First-principles data

r2SCANh predicts that Sn3Pb3SeS5 in No. 8 (+1.5% biaxial strain in the (100) plane, other dimensions held) has a calculated smallest direct gap of 1.486 eV.
DFT-HSE06 gives SnCdCuAgSeS3 in No. 1 (+3% biaxial strain in the (010) plane) a calculated smallest direct gap of 0.995 eV, an energy relative to the unstrained cell of 9.590 meV/atom and a mean in-plane stress, positive in tension of 2.127 GPa.
HSE06@PBE predicts that Mg2CaSb2 in No. 164 (at 2 GPa) has a calculated smallest direct gap of 2.013 eV.
DFT-HSE06 gives SiGeO4 in No. 1 (at 4 GPa) a calculated smallest direct gap of 6.595 eV.